First-principles data

| Crystal | Space group | Case | Theory | Remark | Result |
|---|---|---|---|---|---|
| InP | F-43m | C_P at the In core of the 30° Shockley partial dislocation, Burgers vector 1/6⟨112⟩, line along ⟨110⟩, glide plane (111), core structure: glide set, with its core atoms paired along the line, one defect per 16.7 Å of line | HSE06 on r2SCAN geometries | the same calculation in r2SCAN missed its lab check in Si; includes the potential of a charged line, which depends on the cell | binding energy to the dislocation (positive if they attract, Fermi level 65% of the way up the gap, charge +1 at the core and -1 in the bulk) 0.62 eV; binding energy to the dislocation (positive if they attract, charge -1) 0.04 eV |
| GaN | P6_3mc | Fe_Ga at the perfect basal screw dislocation, Burgers vector 1/3⟨11-20⟩, line along ⟨11-20⟩, core structure: shuffle set, in the middle of a six-membered ring, one defect per 12.7 Å of line | DFT (r2SCAN) | this method missed its lab check in Si | binding energy to the dislocation (positive if they attract, charge 0) 0.44 eV; binding energy to the dislocation (positive if they attract, charge +1) 0.80 eV |
| GaP | F-43m | Li interstitial at the P-core 30° Shockley partial dislocation, Burgers vector 1/6⟨112⟩, line along ⟨110⟩, glide plane (111), core structure: glide set, with its core atoms paired along the line, one defect per 15.4 Å of line | DFT (r2SCAN) | this method missed its lab check in Si; includes the potential of a charged line, which depends on the cell | binding energy to the dislocation (positive if they attract, Fermi level 0.29 eV above the valence band) -0.04 eV; binding energy to the dislocation (positive if they attract, Fermi level 1 eV above the valence band) 1.13 eV |
| GaSb | F-43m | magnesium on the gallium sublattice at the Ga-core 90° Shockley partial dislocation, Burgers vector 1/6⟨112⟩, line along ⟨110⟩, glide plane (111), core structure: glide set, with the double-period reconstruction, one defect per 17.3 Å of line | DFT (r2SCAN) | this method missed its lab check in Si; includes the potential of a charged line, which depends on the cell | binding energy to the dislocation (positive if they attract, charge -1) 0.21 eV |
| Si | Fd-3m | interstitial Cl at the Frank partial of vacancy type, Burgers vector 1/3⟨111⟩, line along ⟨110⟩, fault plane (111), core structure: 5/7 ring, with every atom fourfold, one defect per 15.4 Å of line | HSE06 on r2SCAN geometries | the same calculation in r2SCAN missed its lab check | binding energy to the dislocation (positive if they attract, charge +1) 2.21 eV; binding energy to the dislocation (positive if they attract, charge 0) 2.50 eV |
| AlSb | F-43m | Mg_Al at the Sb core of the 30° Shockley partial dislocation, Burgers vector 1/6⟨112⟩, line along ⟨110⟩, glide plane (111), core structure: glide set, with its core atoms paired along the line, one defect per 17.5 Å of line | DFT (r2SCAN) | this method missed its lab check in Si; includes the potential of a charged line, which depends on the cell | binding energy to the dislocation (positive if they attract, charge -1) 0.46 eV |
| Pt | Fm-3m | manganese replacing platinum at the 60-degree (1/2)⟨110⟩ dislocation, b = 1/2⟨110⟩, line direction ⟨110⟩, slip plane (111), defect spacing of 8.3 Å along the line | RPBE on PBEsol geometries | the same calculation in r2SCAN missed its lab check in other metals; only the best place tried, as it's hardly bound or is repelled | binding energy to the dislocation (positive if they attract) 0.01 eV |
| SiC | P63mc | Cr on Si's site at the threading edge (a-type) dislocation, 4H polytype, Burgers vector 1/3⟨11-20⟩, line along [0001], glide plane (1-100), lowest core structure found, one defect per 10.1 Å of line | HSE06 on r2SCAN geometries | the same calculation in r2SCAN missed its lab check in Si; may not be converged with the cell's size; a better reconstructed core would probably bind less | binding energy to the dislocation (positive if they attract, Fermi level 0.97 eV above the valence band) 2.21 eV; binding energy to the dislocation (positive if they attract, Fermi level 1.89 eV above the valence band) 2.84 eV |
| AlN | P6_3mc | V substituting for Al at an a-type threading edge dislocation (TED), Burgers vector 1/3⟨11-20⟩, line along [0001], glide plane (1-100), core structure: 4 ring, one defect per 10.0 Å of line | HSE06 on r2SCAN geometries | the same calculation in r2SCAN missed its lab check in Si; the clean core has a lower form, which was corrected for | binding energy to the dislocation (positive if they attract, charge 0) 1.41 eV; binding energy to the dislocation (positive if they attract, charge +2) 1.22 eV; binding energy to the dislocation (positive if they attract, charge +1) 1.01 eV; binding energy to the dislocation (positive if they attract, charge -1) 2.69 eV |
| Au | Fm-3m | interstitial B at the 1/2⟨110⟩ 60° dislocation, Burgers vector 1/2⟨110⟩, line along ⟨110⟩, glide plane (111), one defect per 8.7 Å of line | DFT-PBEsol | the same calculation in r2SCAN missed its lab check in other metals | binding energy to the dislocation (positive if they attract) 0.48 eV |
| CdTe | F-43m | undissociated screw dislocation with interstitial Ag at its core,, Burgers vector 1/2⟨110⟩, line along ⟨110⟩, core structure: shuffle set, in the middle of a six-membered ring, one defect per 18.5 Å of line | HSE06 on r2SCAN geometries | the same calculation in r2SCAN missed its lab check in Si; the core shifts or is rebuilt, so it depends on the defects' spacing | binding energy to the dislocation (positive if they attract, charge +1) 0.67 eV |
| GaAs | F-43m | nitrogen on the arsenic sublattice at the As-core 30° Shockley partial dislocation, Burgers vector 1/6⟨112⟩, line along ⟨110⟩, glide plane (111), core structure: glide set, with its core atoms paired along the line, one defect per 16.0 Å of line | DFT (r2SCAN) | this method missed its lab check in Si | binding energy to the dislocation (positive if they attract, charge 0) 0.63 eV |